{"formula": "hexagonal La10Si8O3", "sg": "P6/mmm, #191", "case": "O vacancy (V_O) diffusion, path: the easiest", "xc": "r²SCAN on a learned potential's paths", "migration barrier [eV]": 2.21}
{"formula": "hexagonal La2O3", "case": "Na interstitial migration, q = +1", "xc": "RPA+ on HSE06's orbitals", "remark": "this method missed its lab check", "migration barrier (within the (0 0 1) plane) [eV]": 1.73}
{"formula": "fluorite-type CaF2", "case": "Al interstitial migration, q = +1", "xc": "RPA+ on HSE06's orbitals", "remark": "r2SCAN's value in the smaller cell, where this and the later corrections are taken, differs from the larger cell's by 0.22 eV; this method missed its lab check", "migration barrier (in all three dimensions) [eV]": 1.20}
{"formula": "corundum Al2O3", "case": "Na interstitial migration, q = +1", "xc": "DFT (r2SCAN)", "remark": "this method missed its lab check", "migration barrier (within the (0 0 1) plane) [eV]": 2.71}